Simulation summary

At the r2SCAN meta-GGA level, the point defect Cl_S (site 2 of 3) in Cd4S3Te (space group #160) (1 in 12) shows an energy of substitution of 0.53 eV.